## NaLi2AlF6 in R3, start: r²SCAN
GW (G0W0@r²SCAN) results
calculated band gap: 13.43 eV

## AgAsF6 in Fm-3m
r2SCAN results
heat of formation: -2.05 eV/atom